Within HSE06, Zr on Al's site next to a vacancy of N in wurtzite AlN (P63mc) (charge 0, spin 1, about Cs symmetry, nucleus: Al with 3 N at 1.89 to 1.92 Å, 2.84 Å from the atom with the most spin) (remark: the isotropic part lacks core polarization) is found to have a ²⁷Al Fermi contact coupling A_iso of 63.9 MHz and a ²⁷Al anisotropic hyperfine constant b (A∥ = a + 2b) of 7.04 MHz.

The complex formed by Cl substituting for O and C substituting for Al in α-Al2O3 (charge +1, spin 1/2, about C1 symmetry, nucleus: Al with 6 O at 1.83 to 1.97 Å, 2.71 Å from the atom with the most spin) was studied in r2SCAN on HSE06 geometries (remark: the isotropic part lacks core polarization), where its ²⁷Al Fermi contact coupling A_iso equals 39.4 MHz and its ²⁷Al anisotropic hyperfine constant b (A∥ = a + 2b) equals 2.46 MHz.